Simulation summary

We ran TASK on In on the vanadium site in vanadyl molybdate (VMoO₅) (P4/n) (sublattice concentration 1/4) and found that its total spin magnetic moment of the cell is 2 μ_B and its highest spin moment of any atom is 0.972 μ_B.

We ran PBEsol on a neutral Mn vacancy in sodium permanganate (NaMnO₄) (P2₁/c) (simulation box of 24 atoms) (remark: doubtful: this method may have relaxed the cell to another structure than the given one) and found that its total spin magnetic moment of the cell is 1 μ_B and its highest spin moment of any atom is 0.256 μ_B.

We ran LDA on Ni substituting for Ag (site 2 of 2) in Ag2GaBO4 (I-4) (12.5% Ni) and found that its total spin magnetic moment of the cell is 1.087 μ_B and its highest spin moment of any atom is 0.995 μ_B.

When a neutral Zn vacancy (next to 3 S and 1 Se) in Hg2 S3 Se1 Zn2 (Pm) (simulation box of 32 atoms) is calculated with WC (remark: doubtful), the total spin magnetic moment of the cell is 0.125 μ_B and the highest spin moment of any atom is 0.026 μ_B.

When Na substituting for Ti in Ruddlesden-Popper Sr2TiO4 (I4/mmm) (1 in 5) is calculated with r²SCAN+rVV10, the total spin magnetic moment of the cell is 3 μ_B and the highest spin moment of any atom is 0.722 μ_B.

We ran rVV10 on Bi on the Se site (site 1 of 2) in Hf1 S6 Se2 Zr3 (Cm) (doped with 12.5% bismuth) (remark: doubtful) and found that its total spin magnetic moment of the cell is 0.335 μ_B and its highest spin moment of any atom is 0.090 μ_B.

We ran r²SCAN on Mo substituting for Ga (site 1 of 2) in β-Ga2Se3 (Cc) (1 in 12) and found that its total spin magnetic moment of the cell is 1 μ_B and its highest spin moment of any atom is 0.672 μ_B.

We ran PBEsol on In on the Ir site in Ba4 Ir1 O6 (R3̄c) (sublattice concentration 1/4) and found that its total spin magnetic moment of the cell is 4 μ_B and its highest spin moment of any atom is 0.631 μ_B.

When vanadium on the Mg site in NiAs-type magnesium telluride (P6₃/mmc) (sublattice concentration 1/36) is calculated with N12, the total spin magnetic moment of the cell is 3 μ_B and the highest spin moment of any atom is 2.477 μ_B.

When a neutral Zn vacancy (site 3 of 3) in MgZnSe2 (Cm) (24-atom cell) is calculated with r²SCAN, the total spin magnetic moment of the cell is 2 μ_B and the highest spin moment of any atom is 0.342 μ_B.

We ran r²SCAN on Cl on the O site in plutonium oxyfluoride (PuOF) (P4/nmm) (sublattice concentration 1/8) and found that its total spin magnetic moment of the cell is 41 μ_B and its highest spin moment of any atom is 4.450 μ_B.

We ran r²SCAN on a neutral Sr vacancy (site 2 of 3) in Ca1 Fe4 O12 Sr3 (P4/mmm) (simulation box of 40 atoms) (remark: doubtful) and found that its total spin magnetic moment of the cell is 29.98 μ_B.

We ran PBEsol on Cu on the Ge site in α-cristobalite germanium dioxide (P4₁2₁2) (sublattice concentration 1/8) and found that its total spin magnetic moment of the cell is 3 μ_B and its highest spin moment of any atom is 1.031 μ_B.

We ran optB88-vdW on Cu on the Si site in B20 iron monosilicide (sublattice concentration 1/16) (remark: doubtful: the moment doesn't fit the electron count, so bands are partly filled on this k-mesh) and found that its total spin magnetic moment of the cell is 3.831 μ_B and its highest spin moment of any atom is 0.855 μ_B.

We ran r²SCAN on Fe substituting for Al in chalcopyrite AgAlS2 (I-42d) (25% Fe) and found that its total spin magnetic moment of the cell is 5 μ_B and its highest spin moment of any atom is 3.691 μ_B.

When a neutral N-on-C antisite in Ag3 C6 Co1 N6 (P3̄1m) (simulation box of 32 atoms) is calculated with r²SCAN, the total spin magnetic moment of the cell is 1 μ_B and the highest spin moment of any atom is 0.666 μ_B.